With PBEsol+D3, we obtain for CaCdSn2O6 (R3) a theoretical energy gap of 2.0 eV.

With SevenNet-l3i5+D3(BJ) (machine-learned potential), we obtain for BiSbSe2Te (R-3m) a C44 of 21.92 GPa and a Poisson's ratio (Hill) of 0.290.

With PBEsol, we obtain for Hf6Al2CN (C2/m) an average volume per atom of 17 Å³ per atom.

Calculations on a neutral missing Si atom in 2H-SiC (P63mc) (Si-rich environment, 36 atoms per supercell) with PBE yield a ΔE_f of 7.5 eV.

When the (110) surface of Pt (Fm-3m) is measured, the work function is 5.84 eV (single crystal, (110) face, field emission). Calculations on a fcc Pt(1 1 0) slab (t_film = 7.0 Å) with PBEsol yield a work function φ of 5.2 eV.

Calculations on GeAs5Te9 (Cm) (middle impurity pair) with rVV10 yield a pair interaction energy E_int (negative values indicate attraction) of -0.043 eV.

With vdW-DF2, we obtain for a WMoO5(0 1 0) slab (Amm2) (t_film = 5.6 Å) a mean density of states in a window of roughly ±0.2 eV centred on E_F of 0.300 states/eV per atom.

With PBEsol, we obtain for LiAgIn2S4 (C2) a lattice parameter along the a axis of 8.125 Å, a b-axis lattice constant of 11.21 Å, a cell length c of 5.745 Å, a calculated density of 4.242 g/cm3, a mean nearest-neighbour (NN) spacing of 2.445 Å and a Li–neighbour distance averaged over the 4 closest atoms of 2.422 Å.

With HSE06, we obtain for a two-dimensional structure of ZrS2 a conduction band minimum below the vacuum level of 5.0 eV.

In experiments on MgO (rocksalt, Fm-3m), the electron affinity is 0.85 eV (300 K). With PBEsol, we obtain for a rock-salt MgO(1 1 0) slab (t_film = 6.0 Å) a conduction band minimum below the vacuum level of 2.7 eV.

With AM05, we obtain for BaBi2Cl8 (C2/m) a theoretical energy gap of 2.4 eV.

With RPBE, we obtain for IrRh2Co9 (P-62m) a magnetization M of 1.4 μB/atom.

Calculations on a Si substitutional on As (site 1 of 2) in Na2LiGaAs2 (Cmce) (1 out of 8) with BLYP+D3 (remark: doubtful: it includes the strain energy of another functional's geometry) yield a substitution energy E_sub of 2.1 eV.

In the lab, K3Sb (cubic, Fm-3m) shows a band gap of 1.4 eV (p-type photocathode). Calculations on a cubic K3Sb(1 1 0) slab (t_film = 5.9 Å) with HSE06@PBE yield a theoretical energy gap of 0.6 eV.

With PBEsol, we obtain for Al substituting for Ge (site 2 of 3) in Ge3Si2C (P3m1) (16.7% Al) a mean density of states in a window of roughly ±0.4 eV centred on E_F of 0.162 states/eV per atom.

With r2SCAN, we obtain for a RuRh(11-20) slab (R-3m) (t_film = 5.4 Å) a work function φ of 4.7 eV.

With CHGNet 0.3.0 (machine-learned potential), we obtain for Hf2VRh (P4/mmm) an average volume per atom of 18 Å³ per atom.

With PBE, we obtain for MnZnO2 (P1) a lattice parameter along the a axis of 3.253 Å, a b-axis lattice constant of 5.801 Å and a cell length c of 6.224 Å.

Calculations on the (11-20) surface of CdZnSe2 (R3m) (6.3 Å film) with rSCAN yield an IP of 6.0 eV.

Calculations on a neutral missing Na atom in tetragonal perovskite NaTaO3 (30-atom supercell, elemental reference states) with LDA yield a ΔE_f of 4.6 eV.

Experimentally, bulk TiGe2 (Fddd) has a band gap of 0 eV (metallic, no gap). With LDA, we obtain for a TiSi2-type TiGe2(0 0 1) slab (t_film = 6.6 Å) a theoretical energy gap of 0.0 eV.

With PBE, we obtain for a NaLuS2(11-20) slab (R-3m) (t_film = 7.7 Å) (remark: doubtful: it includes the strain energy of another functional's geometry) a surface energy γ of 0.9 J m-2.

With LDA, we obtain for LuYB8 (Pmc21) a mean density of states in a window of roughly ±0.4 eV centred on E_F of 0.108 states/eV per atom.

With PBE, we obtain for a MgCd(1 1 0) slab (Pmma) (t_film = 5.5 Å) (remark: doubtful) a mean density of states in a window of roughly ±0.2 eV centred on E_F of 0.418 states/eV per atom.